First-principles data

According to HSE06, Cd$_{4}$SnS$_{5}$ (space group I4/mmm) (at p = 1 GPa) has a density of states N(E) averaged over approximately E$_{F}$ ± 0.2 eV of 0.063 states/eV per atom. At the r²SCAN+SOC level, Y$_{4}$Rh$_{3}$Pd (space group P4/mmm) shows a density of states N(E) averaged over approximately E$_{F}$ ± 0.2 eV of 0.517 states/eV per atom. According to r2SCAN, BaPtAlSn$_{2}$ (space group Imm2) (at the lattice parameters of BaPtInSn$_{2}$) has a density of states N(E) averaged over approximately E$_{F}$ ± 0.2 eV of 0.388 states/eV per atom. According to HSE06, LaZn$_{3}$ (space group P6$_{3}$/mmc) (at the lattice parameters of LaAl$_{3}$) has a density of states N(E) averaged over approximately E$_{F}$ ± 0.2 eV of 0.682 states/eV per atom. At the LDA level, FeCo2Pb (space group Fm-3m) (on the lattice of FeCo2Ge) shows a density of states N(E) averaged over approximately E$_{F}$ ± 0.2 eV of 1.629 states/eV per atom, a mean magnitude of the group velocity on the Fermi surface of 1.760 10⁵ m/s, a spin polarisation in the vicinity of the Fermi level of -72.38 % and a largest local magnetic moment (spin contribution) of 2.324 Bohr magnetons. According to LDA, TaPt (space group Pmma) (+1% strain applied along the [001] axis) has a density of states N(E) averaged over approximately E$_{F}$ ± 0.2 eV of 0.830 states/eV per atom and a mean magnitude of the group velocity on the Fermi surface of 3.887 10⁵ m/s. At the PBEsol level, ZrCu2Ni2Ga (space group Imm2) (-0.5% biaxial strain in the (001) plane) shows a density of states N(E) averaged over approximately E$_{F}$ ± 0.2 eV of 0.705 states/eV per atom, a strain energy of 0.413 meV/atom and an average of the two in-plane principal stresses (tension taken as positive) of -1.004 GPa. At the TM level, TiNbCoSi2 (space group I-4m2) (at 7.5 GPa) shows a density of states N(E) averaged over approximately E$_{F}$ ± 0.2 eV of 0.716 states/eV per atom, a spin polarisation in the vicinity of the Fermi level of 5.51 % and a largest local magnetic moment (spin contribution) of 1.191 Bohr magnetons. According to rSCAN, Ga$_{2}$S$_{3}$ (space group R$\bar{3}$c) (at the lattice parameters of In$_{2}$S$_{3}$) has a density of states N(E) averaged over approximately E$_{F}$ ± 0.2 eV of 0.159 states/eV per atom. According to r2SCAN, Nb$_{2}$Mo$_{4}$IrAl (space group Pm) has a density of states N(E) averaged over approximately E$_{F}$ ± 0.2 eV of 1.092 states/eV per atom. According to vdW-DF3-opt1, SrIrGe2 (space group R-3m) (+2.25% biaxial strain in the (0001) plane) has a density of states N(E) averaged over approximately E$_{F}$ ± 0.2 eV of 0.673 states/eV per atom, a mean magnitude of the group velocity on the Fermi surface of 4.025 10⁵ m/s, a strain energy of 12.74 meV/atom and an average of the two in-plane principal stresses (tension taken as positive) of 4.480 GPa. At the LAK level, Ta$_{2}$MoSi (space group P4$_{2}$/mmc) shows a density of states N(E) averaged over approximately E$_{F}$ ± 0.2 eV of 0.436 states/eV per atom. According to PBEsol, Hf$_{2}$Si (space group I4/mcm) (+2.4% biaxial strain in (001), no Poisson relaxation) has a density of states N(E) averaged over approximately E$_{F}$ ± 0.2 eV of 0.385 states/eV per atom, a strain energy of 22.36 meV/atom and an average of the two in-plane principal stresses (tension taken as positive) of 7.806 GPa. At the PBEsol level, LaRh$_{2}$Si$_{2}$N (space group I4/mmm) shows a density of states N(E) averaged over approximately E$_{F}$ ± 0.2 eV of 0.378 states/eV per atom, a G$_{Hill}$ of 78.78 GPa, a VRH-averaged elastic modulus E of 206.2 GPa, a C11 of 251.0 GPa, a C12 of 144.1 GPa and a C13 of 121.0 GPa. In experiments on unstrained MnNi3 (Pm-3m), the ordered moment is 3.18 μB (for Mn, ordered alloy, average Mn moment). At the PBEsol level, L12 MnNi3 (space group Pm-3m) (-0.8% biaxial strain in the (001) plane) shows a density of states N(E) averaged over approximately E$_{F}$ ± 0.2 eV of 1.145 states/eV per atom, a mean magnitude of the group velocity on the Fermi surface of 2.371 10⁵ m/s, a spin polarisation in the vicinity of the Fermi level of 14.89 %, a largest local magnetic moment (spin contribution) of 3.024 Bohr magnetons, a strain energy of 1.257 meV/atom and an average of the two in-plane principal stresses (tension taken as positive) of -2.365 GPa. According to r²SCAN+SOC, TaHfSi (space group Fmmm) (at the lattice parameters of TaNbSi) has a density of states N(E) averaged over approximately E$_{F}$ ± 0.2 eV of 0.497 states/eV per atom. According to SCAN, ScPtPd2 (space group P4/mmm) has a density of states N(E) averaged over approximately E$_{F}$ ± 0.2 eV of 0.704 states/eV per atom and a mean magnitude of the group velocity on the Fermi surface of 3.771 10⁵ m/s. According to HSE06, W$_{3}$VCN (space group Imm2) (-1.5% (010) biaxial strain) has a density of states N(E) averaged over approximately E$_{F}$ ± 0.2 eV of 0.256 states/eV per atom, a strain energy of 13.82 meV/atom and an average of the two in-plane principal stresses (tension taken as positive) of -13.17 GPa. At the optPBE-vdW level, Ti$_{2}$VRh (space group P4/mmm) shows a density of states N(E) averaged over approximately E$_{F}$ ± 0.2 eV of 1.082 states/eV per atom and a mean magnitude of the group velocity on the Fermi surface of 3.191 10⁵ m/s. According to HSE03, RhSn (space group P213) has a density of states N(E) averaged over approximately E$_{F}$ ± 0.2 eV of 0.213 states/eV per atom. According to HSE06, MgScPt$_{2}$Ga$_{2}$ (space group P$\bar{3}$m1) has a density of states N(E) averaged over approximately E$_{F}$ ± 0.2 eV of 0.369 states/eV per atom. According to r2SCAN, CrW$_{2}$ (space group C2/m) (at the lattice parameters of VW$_{2}$) has a density of states N(E) averaged over approximately E$_{F}$ ± 0.2 eV of 0.521 states/eV per atom. At the LDA level, NbPtSi (space group P6$_{3}$mc) (at the lattice parameters of HfPtSi) shows a density of states N(E) averaged over approximately E$_{F}$ ± 0.2 eV of 0.959 states/eV per atom. At the PBEsol level, Mg$_{2}$ZrTaN$_{4}$ (space group P2/m) shows a density of states N(E) averaged over approximately E$_{F}$ ± 0.2 eV of 0.202 states/eV per atom, a G$_{Hill}$ of 146.7 GPa, a VRH-averaged elastic modulus E of 356.3 GPa, a Poisson's ratio (Voigt–Reuss–Hill average) of 0.215, a polycrystalline longitudinal elastic wave velocity v$_{l}$ of 7.451 km/s and a speed of sound (shear waves, polycrystal) of 4.492 km/s. According to r2SCAN, SnPb$_{3}$C$_{2}$Ge$_{2}$ (space group Pmm2) (+0.8% (001) biaxial strain) has a density of states N(E) averaged over approximately E$_{F}$ ± 0.2 eV of 0.260 states/eV per atom, a strain energy of 0.972 meV/atom and an average of the two in-plane principal stresses (tension taken as positive) of 0.752 GPa. At the PBEsol level, VPbO$_{2}$ (space group R$\bar{3}$m) (-1% strain applied along the [11$\bar{2}$0] axis) shows a density of states N(E) averaged over approximately E$_{F}$ ± 0.2 eV of 0.929 states/eV per atom, a mean magnitude of the group velocity on the Fermi surface of 2.249 10⁵ m/s, a spin polarisation in the vicinity of the Fermi level of 89.51 %, a largest local magnetic moment (spin contribution) of 1.479 Bohr magnetons, a strain energy of -0.575 meV/atom and a uniaxial stress (+ tensile, − compressive) of -0.193 GPa. According to HSEsol, Ti3Ru (space group Immm) has a density of states N(E) averaged over approximately E$_{F}$ ± 0.2 eV of 0.728 states/eV per atom and a mean magnitude of the group velocity on the Fermi surface of 3.288 10⁵ m/s. According to HSE06, YPt2Ag (space group I4/mmm) has a density of states N(E) averaged over approximately E$_{F}$ ± 0.2 eV of 0.231 states/eV per atom and a mean magnitude of the group velocity on the Fermi surface of 8.612 10⁵ m/s. According to WC, Nb$_{2}$Pt (space group P4/nmm) has a density of states N(E) averaged over approximately E$_{F}$ ± 0.2 eV of 0.807 states/eV per atom. According to PBEsol, ZrCu2Sn (space group P63/mmc) has a density of states N(E) averaged over approximately E$_{F}$ ± 0.2 eV of 0.256 states/eV per atom, a G$_{Hill}$ of 53.35 GPa, a VRH-averaged elastic modulus E of 141.1 GPa, a C11 of 209.8 GPa, a C12 of 132.2 GPa and a C13 of 81.48 GPa. At the PBEsol+SOC level, TiPtAg (space group I4mm) shows a density of states N(E) averaged over approximately E$_{F}$ ± 0.2 eV of 0.524 states/eV per atom. According to SCAN, BaSc2Mg (space group Fm-3m) has a density of states N(E) averaged over approximately E$_{F}$ ± 0.2 eV of 2.044 states/eV per atom and a mean magnitude of the group velocity on the Fermi surface of 1.706 10⁵ m/s.